Calculated properties

r²SCAN predicts that LiNiUSe3 (P21/m) has a mean Bader basin volume (Li) of 3.8 Å³, a mean Bader basin volume (Ni) of 12.3 Å³, a mean Bader basin volume (U) of 20.7 Å³ and a mean Bader basin volume (Se) of 30.4 Å³.

r²SCAN predicts that Hg₃Ca₄Sb (I4/mmm) has a mean Bader basin volume (Ca) of 15.1 Å³, a mean Bader basin volume (Hg) of 37.2 Å³ and a mean Bader basin volume (Sb) of 45.4 Å³.

r²SCAN gives BaPtS₂O₈ (C2/m) a mean Bader basin volume (Ba) of 24.6 Å³, a mean Bader basin volume (Pt) of 23.3 Å³, a mean Bader basin volume (S) of 3.6 Å³ and a mean Bader basin volume (O) of 15.7 Å³.

r²SCAN gives In₅Ag₂Y₄ (P2/m) a mean Bader basin volume (Y) of 17.5 Å³, a mean Bader basin volume (Ag) of 25.7 Å³ and a mean Bader basin volume (In) of 30.7 Å³.

r²SCAN predicts that LaCe2YS4 (P2/m) has a mean Bader basin volume (La) of 21.9 Å³, a mean Bader basin volume (Ce) of 21.8 Å³, a mean Bader basin volume (Y) of 15.8 Å³ and a mean Bader basin volume (S) of 27.4 Å³.

r2SCAN+rVV10 gives TiPu₂Tl₃Te₆ (C2/m) a mean Bader basin volume (Tl) of 31.9 Å³, a mean Bader basin volume (Pu) of 23.4 Å³, a mean Bader basin volume (Ti) of 12.7 Å³ and a mean Bader basin volume (Te) of 40.8 Å³.

r²SCAN gives AuTa₂C (P6₃/mmc) a mean Bader basin volume (Ta) of 12.9 Å³, a mean Bader basin volume (Au) of 22.1 Å³ and a mean Bader basin volume (C) of 11.1 Å³.

r²SCAN predicts that HoMgSn (I4/mmm) has a mean Bader basin volume (Ho) of 19.5 Å³, a mean Bader basin volume (Mg) of 10.3 Å³ and a mean Bader basin volume (Sn) of 45.1 Å³.